First-principles data

| compound | space group | case | functional | remark | defect formation energy [eV] |
|---|---|---|---|---|---|
| cubic AuInSb | #216 | neutral antisite antimony on the gold sublattice (SbAu), 48-atom cell, μ$_{i}$ = μ$_{i}$(pure element) | PET-OMat-S (machine-learned potential) | - | 0.8 |
| MgZr3Pt2PdAl2 | Cm | neutral Mg-on-Pt antisite, 27-atom cell, from the pure elements | TM | doubtful: it includes the strain energy of another functional's geometry | 2.7 |
| Tl2Cu2ZrS4 | C2/m | neutral S vacancy (3-fold site), 27-atom cell, from the pure elements | PET-OMat-S (machine-learned potential) | - | 2.9 |
| tetragonal Ti$_{2}$Rh$_{9}$Zn | #123 | neutral rhodium monovacancy (VRh) (site 3 of 4), 48-atom cell, μ$_{i}$ = μ$_{i}$(pure element) | PBEsol | - | 2.4 |